Simulation summary

crystal  space group  method  result
AgZnGa  P3m1  r²SCAN, with independent particles  film extinction coefficient at 193 nm 1.69; Re(ñ) of the film at 193 nm 0.60
Y$_4$Bi$_3$Te  I4/mmm  r²SCAN+rVV10, with independent particles  film extinction coefficient at 193 nm 2.26; Re(ñ) of the film at 193 nm 1.65
Pd$_4$BiAs$_3$  Imm2  r²SCAN+rVV10, with independent particles  film extinction coefficient at 193 nm 1.94; Re(ñ) of the film at 193 nm 1.27; thickness for OD 3 at 193 nm 57 nm
Ba$_2$Zn$_3$Si  Cm  r²SCAN, with independent particles  film extinction coefficient at 193 nm 1.68; Re(ñ) of the film at 193 nm 0.77